First-principles data

formula & symmetry & system & experiment & functional & remark & valence band maximum below the vacuum level [eV] \\
\hline
ordered WSe1.5S0.5 & Cm & 2D sheet, 1 ML & - & HSE06@PBE & doubtful & 5.58 \\
Hf3S4Se2 & C2/m & 2D sheet, 1 ML & - & PBE+D3(BJ) & - & 5.82 \\
B4N3P & R-3m & sheet, 2 layers & - & PBE+D3(BJ) & - & 5.99 \\
MoSeTe & P-3m1 & sheet, 3 layers & - & DFT-LDA & doubtful & 4.37 \\
MgZn3S4 & Pmn21 & (100) surface, 5.7 Å film & - & DFT (PBEsol) & - & 6.16 \\
AlN & - & sheet & - & DFT-LDA & - & 5.63 \\
ordered InSe0.5S0.5 & - & 2D sheet & - & DFT (PBE) & doubtful & 6.25 \\
BN & P-6m2 & 2D sheet, 2-layer stack & - & DFT-LDA & doubtful & 6.22 \\
3R-MoSSe & R3m & 2D sheet, 2-layer stack & - & PW91 & doubtful & 5.80 \\
ordered Cd0.5Zn0.5Te & P3m1 & (11-20) surface, t_film = 4.4 Å & - & DFT-LDA & - & 5.72 \\
ordered Ge0.5Si0.5O2 & P2_1/c & (001) surface, t_film = 7.0 Å & - & DFT (PBEsol) & - & 7.18 \\
CdBr2 & - & 2D sheet & - & vdW-DF-cx & - & 7.01 \\
K6Cl5Br & P2/m & (110) surface, t_film = 11.8 Å & - & PBE+D3 & - & 5.17 \\
CdSb & Pbca & (010) surface, t_film = 12.2 Å & - & DFT-LDA & - & 4.59 \\
InTe & - & 2D sheet & - & WC & - & 5.42 \\
α-cristobalite SiO2 & P43212 & (001) surface, 8.8 Å film & SiO2 (amorphous): ionisation energy = 9.4 eV & HSE06@PBE & - & 9.50 \\
InGaAlAs3 & P3m1 & (11-20) surface, t_film = 8.3 Å & - & DFT (PBEsol) & - & 5.09 \\
zinc-blende GaSb & F-43m & (110) surface, t_film = 8.8 Å & ionisation energy = 4.76 eV (single crystal, (110) face, photoelectric threshold) & r²SCAN+D4 & - & 4.72 \\
ordered In0.5Ga0.5Se & R3m & 2D sheet, 2-layer stack & - & DFT-LDA & doubtful & 5.60 \\
MgIn2TiN4 & P-6m2 & (11-20) surface, 8.8 Å film & - & HSE06 hybrid DFT & - & 4.86 \\
marcasite-type OsP2 & Pnnm & (010) surface, t_film = 11.8 Å & - & AM05 & - & 5.23 \\
wurtzite AlP & - & (11-20) surface, t_film = 3.9 Å & - & PBEsol+D3(BJ) & - & 6.00 \\
InAl2P3 & Imm2 & (100) surface, t_film = 5.9 Å & - & DFT-LDA & - & 5.64 \\
LiGaS2 & P-3m1 & (10-10) surface, t_film = 18.3 Å & - & HSE06@PBE & - & 6.87 \\
CsInO2 & P6_3/mmc & (11-20) surface, t_film = 8.5 Å & - & DFT (PBEsol) & - & 3.46 \\
BiSbSe2I2 & Pmc2_1 & 2D sheet, 2-layer stack & - & DFT (PBE) & - & 6.04 \\
alpha-HGaO2 & - & (010) surface, t_film = 6.0 Å & - & DFT (PBEsol) & - & 7.42 \\
SiS2 & - & (110)-oriented slab, thickness ≈ 14 Å, O substituted for the outermost S & - & DFT (PBE) & - & 7.52 \\
clausthalite (PbSe) & - & (110) surface, t_film = 19.8 Å & - & SCAN & - & 4.68 \\
Ge2NBr & Pmn2_1 & 2D sheet, 1 ML & - & rev-vdW-DF2 & - & 5.55 \\
InGaNAs & P3m1 & (11-20) surface, t_film = 7.5 Å & - & r2SCAN meta-GGA & - & 5.28 \\
CaTlScN2 & R3m & (11-20) surface, t_film = 3.4 Å & - & DFT (PBEsol) & - & 3.07 \\